the reaction Cu(acac)2* → Cu(acac)* + acac* on Al-terminated θ-CuAl2(001) precovered with 3.8 CH3 per nm² (1.83 nm² cell, acac: acetylacetonate) was studied in r²SCAN+rVV10//rev-vdW-DF2 (remark: the same calculation in rev-vdW-DF2 missed its lab check on clean surfaces' barriers; the surface itself rearranges; the search may have missed a lower arrangement of the layer; the clean surface's value is doubtful), where its difference in gas-referenced transition-state energy between the covered and clean surfaces (covered − clean) equals -0.21 eV.

An O atom (bonded to 1 Ga and 3 Zn; 2.92 Å from the defect) at interstitial H (charge -1; as H on metal; nearest metals Zn at 1.7 Å, Zn at 1.9 Å, In at 2.3 Å, Ga at 2.4 Å and Zn at 3.1 Å) in amorphous oxide with a metal composition of In:Ga:Zn = 5:1:3 was studied in r²SCAN (remark: such values missed their lab check; a learned potential made the glass; usually not the lowest form at this charge; the sign means little, as η is near 1), where its C_Q(¹⁷O) equals 1.52 MHz and its EFG asymmetry parameter η equals 0.97.

Within optB88-vdW//rev-vdW-DF2, NH$_{3}$ adsorbed on Ru(0001) with a precoverage of 2.9 CH$_{2}$CHCH$_{2}$ nm⁻² (lateral cell area: 1.02 nm²) (remark: the same calculation in rev-vdW-DF2 missed its lab check on clean surfaces) is found to have a surface binding energy of the adsorbate, E$_{b}$ (negative if bound) of -0.71 eV and a change in E$_{ads}$ with respect to the pristine surface (positive = less strongly bound) of 0.45 eV.

An In atom (bonded to 5 O; 3.28 Å from the defect) at an O vacancy (charge +2; the missing O was bonded to 2 In, 1 Ga and 1 Zn; nearest metals Ga at 1.6 Å, Zn at 1.9 Å, In at 2.5 Å, In at 2.7 Å and In at 3.3 Å) in amorphous oxide with a metal composition of In:Ga:Zn = 2:1:2 was studied in LAK on r²SCAN geometries (remark: such values missed their lab check, which had only other elements; a learned potential made the glass; includes a lasting rearrangement of the glass), where its ¹¹⁵In NMR quadrupolar coupling parameter C_Q equals 106 MHz.

Within transition-state theory on r²SCAN+rVV10, the reaction Y-O-H* + SiCl4 → Y-O-SiCl3* + HCl (next cycle's ligand exchange; following O-H* + YCp3 → O-Y(C5H5)2* + CpH and then O-Y(C5H5)2* + H2O → O-Y(C5H5)(OH)* + CpH and then O-Y(C5H5)(OH)* + H2O → O-Y(OH)2* + CpH; the grafted Y is bonded to three O and one OH of the surface) on α-cristobalite SiO2(101) with 4.9 single silanols per nm² (1.63 nm² cell) (remark: this method missed its lab check on barriers; a barrierless path may exist; a higher saddle may lie on the way; a surface group had already gained or lost an atom, unlike in the equation; the starting fragment isn't quite the equation's) is found to have a log10 of the reaction rate per free site (s⁻¹) from the gas phase at 1 Torr and 300 °C of 3.9, a log10 of the reaction rate per free site (s⁻¹) from the gas phase at 1 Torr and 400 °C of 3.4, a base-10 logarithm of the forward reaction rate constant (s⁻¹) from the adsorbed complex at 100 °C of 4.8, a base-10 logarithm of the forward reaction rate constant (s⁻¹) from the adsorbed complex at 200 °C of 6.6, a base-10 logarithm of the forward reaction rate constant (s⁻¹) from the adsorbed complex at 300 °C of 7.7 and a base-10 logarithm of the forward reaction rate constant (s⁻¹) from the adsorbed complex at 400 °C of 8.6.

[Pd(C$_{2}$H$_{3}$O$_{2}$)(OH)(H$_{2}$O)$_{2}$] in water (square planar, singlet, ligand bound by 1 carboxyl O; ligand, in any protonation state: acetate) was studied in B3LYP-D4/C-PCM with no outer waters, where its Pd–O(carboxyl) bond length equals 2.018 angstrom, its palladium–hydroxide bond length equals 1.966 angstrom, its shortest Pd–OH2 bond length equals 2.091 angstrom and its max. palladium–water bond length r(Pd–O$_{w}$) equals 2.096 angstrom.

a cluster of 4 Mg atoms on a MoTe$_{2}$ monolayer (minimum-energy configuration found, non-reacted with the surface) was studied in r²SCAN+rVV10 in VASP (remark: this method missed its lab check), where its per-atom atomisation energy of the adsorbed cluster into gas-phase atoms, leaving the clean slab equals 0.75 eV.

Zn and Hf co-doped wurtzite AlN (8.33% and 8.33% of cation sites, respectively) (film orientation (0001), biaxial strain -2%, one Al$_{40}$Zn$_{4}$Hf$_{4}$N$_{48}$ SQS, switching path: uniform, via layered hexagonal) was studied in r²SCAN+rVV10 (remark: not checked against measurements), where its barrier height for polarization switching equals 508.5 meV per formula unit, its energy of the switched state referenced to the as-built state, dopants staying on the same sites equals 4.5 meV per formula unit and its P$_{s}$ along c (ΔP/2) equals 136.5 μC/cm2.

gaseous In(PH3) (name: (phosphine)indium) was studied in binary-encounter-Bethe (BEB) theory on G0W0 levels//ωB97X-D3(BJ) (remark: not checked against measurements), where its total ionisation cross section σ$_{ion}$ for 8 eV electrons equals 1.55 Å², its total ionisation cross section σ$_{ion}$ for 10 eV electrons equals 2.51 Å², its total ionisation cross section σ$_{ion}$ for 12 eV electrons equals 3.49 Å², its total ionisation cross section σ$_{ion}$ for 15 eV electrons equals 4.96 Å², its total ionisation cross section σ$_{ion}$ for 20 eV electrons equals 7.15 Å² and its total ionisation cross section σ$_{ion}$ for 30 eV electrons equals 9.65 Å².

one B atom on free-standing monolayer 1H-WSe2 with two Se vacancies, one in each face and as close as they can be was studied in r²SCAN+rVV10 (remark: r2SCAN+rVV10 missed the one such barrier measured; bonds of the sheet break open; only between two bound sites, not for getting free; leaving the opening costs more), where its through-sheet diffusion barrier measured from the landing position equals 0.45 eV.

Within DD-RSH-CAM, an Er atom occupying a Sc lattice site in ordered Sc$_{0.125}$Al$_{0.875}$N (Cm) (atomically ordered alloy) is found to have a free-to-bound emission linewidth at 300 K (electron capture in charge state +1) of 0.61 eV.

Within rev-vdW-DF2, interstitial N in the subsurface region of the Si-terminated h-MoSi$_{2}$(10$\bar{1}$1) surface (N adlayer at 5.6 at./nm² (4 at./cell), most weakly held atom buried at its energetically preferred site no more than 2.15 Å down, rest of the layer still on the surface) (remark: this method missed its lab check on pure metals; the layer reconstructs the surface, and other reconstructions may be lower; metastable, as a structure with another adatom moved lies lower; reference state: metastable, as a structure with another adatom moved lies lower) is found to have an energy difference ΔE with respect to N at the surface adsorption site of 0.67 eV.